Q: What does r2SCAN give for Si7C (space group Pmm2) (+1.2% uniaxial strain along [010]) (remark: without LO-TO splitting)?
A: The highest phonon wavenumber at q = 0 (without LO–TO splitting) is 691 cm^-1.

Q: What does r2SCAN give for RuGe2 (space group C2/m) (at 5 GPa) (remark: doubtful: the average over energy may be far from the value at the Fermi level itself, and can even change the other way)?
A: The DOS within ~0.2 eV of EF is 0.170 states/eV per atom.

Task: estimate the PBEsol result for BaPb2O3 (space group Imma) (remark: doubtful).
Answer: orientationally averaged effective hole mass (harmonic average) 0.662 m_e

Task: estimate the MS0 result for Li5PTe (space group P4/mmm) (remark: doubtful).
Answer: orientationally averaged effective hole mass (harmonic average) 0.613 m_e